Computed values

GGA-PBEsol gives the (110) surface of intermetallic Mg4AgIn5 (space group No. 123) (d_slab = 6.8 Å) a computed band gap of 0.00 eV.